{"formula": "fluorinated wurtzite ZnO(10-10), with 11.9 F per nm²", "case": "surface Zn atom (bonded to 3 F and O; 1.4 Å below the surface's top heavy atom; one of 4 alike)", "xc": "PBEsol ΔSCF on r2SCAN+rVV10 geometries", "remark": "its lab check passed, but had no case like this; the surface is metastable, as it has a lower form", "core-level Zn 2p3/2 binding-energy shift (relative to the substrate's own line) [eV]": 0.74}
{"formula": "amorphous InGaZnO4 with a surface OH density of 6.9 nm⁻²", "case": "surface Zn atom (bonded to 4 O; 2.6 Å below the adsorbate-free surface's top heavy atom; one of 2 alike) beside reacted SiMe3Cl (split into C3H9Si (on O) and Cl (on In)), surface coverage 0.86 nm⁻²", "xc": "PBEsol ΔSCF on r2SCAN+rVV10 geometries", "remark": "its lab check passed, but had no case like this; one small patch, and a learned potential made the glass; the surface is metastable, as it has a lower form; other products may be lower", "core-level Zn 2p3/2 binding-energy shift (relative to the substrate's own line) [eV]": 0.27}
{"formula": "bare (110)-oriented molybdenum surface", "case": "Zn atom (in C2H5Zn; bonded to C, and to 3 Mo of the surface) of the adsorbed product of the step ZnEt2 → ZnEt* + Et*, surface coverage 0.89 nm⁻²", "xc": "RPBE ΔSCF on r2SCAN+rVV10 geometries", "remark": "not checked against measurements; the product may have lower forms", "core-level Zn 2p3/2 binding-energy shift (relative to Zn bonded to 2 C in gaseous ZnEt2, after adding the adsorbate-free surface's work function) [eV]": -2.84}
{"formula": "0.25 ML O(fcc)/Ir(111)-(2×2)", "case": "Zn atom (in C2H5Zn; bonded to C, and to 3 Ir of the surface) of reacted ZnEt2 (split into C2H5Zn (on Ir) and C2H5 (on Ir)), surface coverage 0.98 nm⁻²", "xc": "RPBE ΔSCF on r2SCAN+rVV10 geometries", "remark": "not checked against measurements; other products may be lower", "core-level Zn 2p3/2 binding-energy shift (relative to Zn bonded to 2 C in gaseous ZnEt2, after adding the adsorbate-free surface's work function) [eV]": -1.88}
{"formula": "HfO2(-111) (monoclinic, clean surface)", "case": "Zn atom (bonded to 2 C, and to 2 O of the surface) of intact adsorbed ZnEt2, surface coverage 0.76 nm⁻²", "xc": "HSE06 ΔSCF on r2SCAN+rVV10 geometries", "remark": "not checked against measurements", "core-level Zn 2p3/2 binding-energy shift (relative to Zn bonded to 2 C in gaseous ZnEt2) [eV]": -2.02}
{"formula": "bare (111)-oriented rhodium surface", "case": "Zn atom (in C2H5Zn; bonded to C, and to 3 Rh of the surface) of reacted ZnEt2 (split into C2H5Zn (on Rh) and C2H5 (on Rh)), surface coverage 1.01 nm⁻²", "xc": "r2SCAN ΔSCF on r2SCAN+rVV10 geometries", "remark": "not checked against measurements; other products may be lower", "core-level Zn 2p3/2 binding-energy shift (relative to Zn bonded to 2 C in gaseous ZnEt2, after adding the adsorbate-free surface's work function) [eV]": -2.54, "initial-state part of the Zn 2p3/2 shift (relative to Zn bonded to 2 C in gaseous ZnEt2, after adding the adsorbate-free surface's work function) [eV]": 0.55, "final-state (screening) part of the Zn 2p3/2 shift (relative to Zn bonded to 2 C in gaseous ZnEt2, after adding the adsorbate-free surface's work function) [eV]": -3.09}
{"formula": "bare Si(100), with buckled dimers (p(2×2))", "case": "Zn atom (in CH3Zn; bonded to C, and to Si of the surface) of reacted ZnMe2 (split into CH3Zn (on Si) and CH3 (on Si)), coverage 0.85 per nm²", "xc": "PBEsol ΔSCF on r2SCAN+rVV10 geometries", "remark": "not checked against measurements; other products may be lower", "core-level Zn 2p3/2 binding-energy shift (relative to Zn bonded to 2 C in gaseous ZnMe2) [eV]": -1.40}
{"formula": "hydroxylated α-Al2O3(0001) surface with 15.3 bridging OH groups per nm²", "case": "Zn atom (bonded to 2 Cl, and to 2 O of the surface) of intact adsorbed ZnCl2, surface coverage 0.73 nm⁻²", "xc": "PBEsol ΔSCF on r2SCAN+rVV10 geometries", "remark": "not checked against measurements", "core-level Zn 2p3/2 binding-energy shift (relative to Zn bonded to 2 Cl in gaseous ZnCl2) [eV]": -4.53}
{"formula": "clean RuAl(110)", "case": "Zn atom (in C2H5Zn; bonded to C, and to 2 Ru of the surface) of reacted ZnEt2 (split into C2H5Zn (on Ru) and C2H5 (on Ru)), surface coverage 1.00 nm⁻²", "xc": "RPBE ΔSCF on r2SCAN+rVV10 geometries", "remark": "not checked against measurements; other products may be lower", "core-level Zn 2p3/2 binding-energy shift (relative to Zn bonded to 2 C in gaseous ZnEt2, after adding the adsorbate-free surface's work function) [eV]": -2.82}